First-principles data

AgAu$_{3}$Ta$_{4}$Zr$_{4}$ (space group I4mm) / PET-OMAD-S (machine-learned potential) / heat of formation -0.3 eV atom⁻¹
AlB$_{2}$GaN$_{4}$ (space group R3m), P = 10 GPa / DFT-PBEsol / atomic volume 8 Å3/atom
AsBrCl$_{5}$Cs$_{2}$Na (space group I4mm) / r2SCAN-L / energy of mixing ΔE$_{mix}$ (reference states: Cs$_{2}$NaAsBr$_{6}$ and Cs$_{2}$NaAsCl$_{6}$, both in space group Fm$\bar{3}$m) 3.228 meV/atom
FeGa$_{2}$Mn (space group P4/mmm) / DFT-r2SCAN / magnetic moment per atom 1.4 μB/atom